formula & space group & case & theory & remark & result \\
\hline
Y2RuZnC & P4/mmm & -1% biaxial strain in the (100) plane & optPBE-vdW & - & atomic volume 18.9 Å3/atom \\
Ca2N5Zr2 & P4/mmm, tetragonal & - & SG4 & without LO-TO splitting & ω_max(Γ) 760 cm-1 \\
trinickel silicide & Pm-3m, cubic & biaxially strained by +1% in the (110) plane & HSE06 & - & density of states within about 0.2 eV of the Fermi energy 0.331 states/eV per atom; average Fermi velocity 1.933 10⁵ m/s; ΔE vs. the undeformed cell 2.826 meV atom⁻¹; direction-averaged in-plane stress σip (positive for tension) 4.259 GPa \\
Al3InP4 & Amm2, orthorhombic & biaxially strained by +2% in the (100) plane & PBEsol & - & lowest q = 0 optical phonon frequency ν_opt (minus sign if imaginary) 69.94 cm-1 \\